DFT results

tantalum hemicarbide (No. 164), F bound to the C vacancy / r²SCAN+rVV10 on rescaled r²SCAN geometries (remark: not checked against measurements) / log10 of the vacancies per host atom needed to trap half of the F (100 °C) -15.6 / log10 of the vacancies per host atom needed to trap half of the F (400 °C) -9.1 / log10 of the vacancies per host atom needed to trap half of the F (800 °C) -6.2
hydroxylated wurtzite ZnO(0001), with 5.6 bridging OH per nm², Si atom (bonded to 2 H and 2 Cl, and to O of the surface) of intact adsorbed SiH2Cl2, coverage 0.92 per nm² / PBEsol ΔSCF on r²SCAN+rVV10 geometries (remark: its lab check passed, but had no case like this; the slab has an unscreened polarization field; the slab's own field lowers the top's lines by roughly 0.2 eV against the substrate's; at best metastable, as a reacted form is lower; a bond of the surface opens) / core-level Si 2p3/2 binding energy (from the vacuum level of the adsorbate-free surface, calibrated to one measured line) 105.13 eV
amorphous-phase Ga2O3, O atom (bonded to 3 Ga; to 2 Ga without the defect; 3.02 Å from the defect) at interstitial H (charge +1; as a hydroxyl; nearest metals Ga at 2.4 Å, Ga at 2.5 Å, Ga at 2.8 Å, Ga at 3.0 Å and Ga at 3.1 Å) / HSE06 on r²SCAN geometries (remark: such values missed their lab check; a learned potential made the glass; includes a lasting rearrangement of the glass) / quadrupole coupling C_Q of ¹⁷O 5.97 MHz
cluster of 2 tungsten atoms on the (100) face of silicon (2×1 reconstruction), with one OH and one H coadsorbed on every dimer and all OH lined up on one side of the row, lowest-energy configuration found, surface reaction allowed / r²SCAN+rVV10 (remark: this method missed its lab check; may include a change of the surface itself; an atom lies within the surface; the lowest form lies wholly beneath the top layer; it reacts with the surface, and a lower structure may well be missing) / binding energy per atom against isolated adatoms (positive if bound) 0.25 eV
HfO2 (Pca21), Al on Hf's site next to interstitial H, charge 0, C1 symmetry, local vibrational mode: the 2nd highest of 2, a bend or wag of H across its bond to O / RPBE at r²SCAN's lattice / harmonic wavenumber 1109 cm-1
silicon carbide (No. 216), boron on the carbon sublattice at the Si-core 90° Shockley partial dislocation, Burgers vector 1/6⟨112⟩, line along ⟨110⟩, glide plane (111), core structure: glide set, with the double-period reconstruction, one defect per 12.3 Å of line / HSE06 on r²SCAN geometries (remark: the same calculation in r2SCAN missed its lab check in Si) / binding energy to the dislocation (positive if they attract, Fermi level at mid-gap, charge +1 at the core and -1 in the bulk) 1.78 eV / binding energy to the dislocation (positive if they attract, charge +1) 3.21 eV / binding energy to the dislocation (positive if they attract, charge -1) 1.05 eV
YAG garnet, Fe_Al, Wyckoff position 24d, coordinated by 4 O at an average distance of 1.77 Å / r²SCAN with HSE06 band edges (remark: less sure for a partly filled d or f shell; the carriers may be the host's own; a charge may not be stable; the host's gap may be too narrow; this method missed its lab check) / transition level above valence band (+3/+2) 0.33 eV / transition level below conduction band (+3/+2) 5.93 eV
the reaction Al(acac)(CH3)2* → Al(CH3)2* + acac* on Co(0001), acac: acetylacetonate / RPBE//rev-vdW-DF2 (remark: a lower path, on which other bonds change too, may exist; only an estimate, as no saddle converged; further bonds break past the saddle) / energy of the transition state relative to the gas-phase reactant 2.87 eV